Calculated properties

[MS2] Si₄TiV(001) surface [P2/c], film thickness 8.7 Å: average DOS within approximately ±0.2 eV of the Fermi level = 0.543 states/eV per atom
[PET-MAD-S 1.6 (machine-learned potential)] ordered Zr₀.₅Ti₀.₅Si [Pmn2₁]: volume = 16.3 A^3/atom
[r2SCAN meta-GGA] TiHf2C2N [I4mm]: lattice constant a = 3.184 Å, c = 13.57 Å
[PET-MAD-S 1.6 (machine-learned potential)] Cu3Al [Pmmn]: maximum zone-centre vibrational frequency of the computational cell = 312.1 1/cm
[DFT-LDA] SSb₂SeTe [R3m], P_{S}, -1.5% biaxial strain in the (0001) plane, 1/7 doping: substitution energy E_sub = 1.31 eV
[DFT (PBEsol)] full-Heusler GeMnNi₂(110) surface, film thickness 6.1 Å: total magnetic moment per atom = 1.08 μ_B/atom
[DFT (PBEsol)] ordered MgTe₀.₂₅Se₀.₇₅(11-20) surface [R3m], film thickness 6.5 Å (remark: doubtful: it includes the strain energy of another functional's geometry): surface energy σ = 0.52 J/m^2
[DFT (PBEsol)] cubic Laves phase Cr₂Nb, neutral Va_{Cr}, 24 atoms per supercell: mean outward relaxation of the nearest neighbours around the defect = -0.074 Å, greatest distance moved by any host atom = 0.074 Å
[PBEsol+D3(BJ)] As₄GaIn₄Sb [Imm2]: volume = 27.9 A^3/atom
[PBE+D3] alpha-cristobalite GeO₂(001) surface, film thickness 7.2 Å: surface energy σ = 1.49 J/m^2
[PET-OMAD-S (machine-learned potential)] HfTe2, neutral Hf vacancy in a sheet, 36-atom cell, Te-rich: defect formation energy = 2.00 eV
[rev-vdW-DF2] AlB2 [P6/mmm], (11-20) surface, 9.0 Å film: average DOS within approximately ±0.2 eV of the Fermi level = 0.175 states/eV per atom
[r²SCAN+D3(BJ)] Sc2InAlGaN5 [Cm] (remark: doubtful: it includes the strain energy of another functional's geometry): E_f = -1.16 eV per atom
[DFT (PBEsol)] ordered Cd₀.₅Hg₀.₅Te(11-20) surface [R3m], film thickness 4.6 Å: calculated band-gap energy = 1.60 eV
[PET-OMat-S (machine-learned potential)] Co₅Fe₆Ni [Cmmm]: bulk modulus = 172 GPa
[vdW-DF-cx] vacancy-ordered double perovskite Br₆Cs₂Sn(111) surface, film thickness 6.2 Å (remark: doubtful: it includes the strain energy of another functional's geometry): surface energy σ = 0.20 J/m^2
[revPBE] theta-TaN [P-6m2], (11-20) surface, 5.9 Å film (remark: doubtful: it includes the strain energy of another functional's geometry): surface energy σ = 2.88 J/m^2
[DFT (PBEsol)] Al₁₂Mo₂NbTa [Pmmm], W_{Mo}, 1 in every 4 substituted (remark: doubtful: the cell isn't fully relaxed): average DOS within approximately ±0.4 eV of the Fermi level = 0.400 states/eV per atom
[MACE-MPA-0 (machine-learned potential)] CdGe₂O₁₂Si₂Zn₃ [P1]: E_f = -1.83 eV per atom
[DFT (PBEsol)] Hg₂S₄SeZn₃(010) surface [Imm2], film thickness 5.9 Å: electron affinity χ = 4.27 eV
[DFT (PBEsol)] GeSc₂SeTe₃(100) surface [Imm2], film thickness 14.3 Å: surface energy σ = 0.29 J/m^2
[DFT (PBEsol)] NaPd₃(100) surface [I4/mmm], film thickness 3.9 Å: surface energy σ = 0.80 J/m^2
[DFT (PBE)] AsLaMn, (100) thin film, slab thickness of about 8 Å, indexed in the ordered cell, La atoms nearest the surface replaced with Y: work function Φ = 3.21 eV
[Stillinger-Weber (force field)] ordered Cd₀.₅Zn₀.₅S [P-4m2]: volume = 22.2 A^3/atom
[DFT (PBEsol)] Cd₂Mg₃O₆Zn [P1]: electron band mass = 0.23 mₑ
[r²SCAN+D3(BJ)-ATM] HInO₂ [Pmn2₁], neutral Fᵢ, 32 atoms per supercell: net magnetic moment of the simulation cell (spin only) = 1 μB, largest local spin magnetic moment μ_spin = 0.309 μB
[DFT-LDA] Cd₃HgTe₅Zn [P1] (remark: doubtful: it includes the strain energy of another functional's geometry): energy relative to the composition-weighted average of Cd₄ZnTe₅ and Hg₄ZnTe₅ in their Cm forms = 1.651 meV/atom
[DFT (PBEsol)] baddeleyite O₂Ti: smallest interatomic separation = 1.874 Å
[r2SCAN meta-GGA] InAl3N4 [Cm], (010) surface, 8.0 Å film: calculated smallest direct gap = 2.059 eV
[r2SCAN meta-GGA] SiGe5N8 [R-3m]: electron band mass = 0.39 mₑ
[r2SCAN meta-GGA] CHf₂In MAX phase, B_{C}, with 12.5% boron: lattice constant a = 3.320 Å, c = 14.82 Å, mean distance between the dopant and its 6 nearest neighbours = 2.302 Å, ΔV/V (per-atom volumes) = 0.920 %
[r2SCAN meta-GGA] GeSi3 [Pmn21], (100) surface, 11.6 Å film, hydrogen-capped: E_vac − E_VBM = 4.71 eV